First-principles data

formula & system & functional & remark & result \\
\hline
clean Si(001)-2×1, with its top layer of Sb & reaction Pb (adatom) + Sb (top layer) → Pb (top layer) + Sb (adatom) (incorporation of an adatom), 2.36 nm² cell & r2SCAN+rVV10 & includes a rearrangement of the surface & ⟨r⟩ of the Pb–host bonds with Pb embedded in the topmost layer 3.00 Å \\
Ge(001)-2x1:Cl & neutral Pb atom on Ge's site, 1.28 nm² cell & r2SCAN+rVV10 & - & mean bond distance from Pb in the top atomic layer to neighbouring host atoms 2.71 Å; avg. Pb-host bond length (Pb in atomic layer 2) 2.68 Å; mean lead–host bond length in the third atomic layer between the dimer rows 2.65 Å; mean lead–host bond length in the third atomic layer under a dimer row 2.66 Å; mean Pb–host bond length at a layer-4 site between the dimer rows 2.65 Å; mean host–Pb bond length for substitutional Pb in the fourth atomic layer under a dimer row 2.62 Å \\